DFT results

At the r2SCAN level, BaPtSi3 [I4mm] (remark: without LO-TO splitting) shows a maximum zone-center phonon frequency (no LO-TO splitting) of 349 1/cm.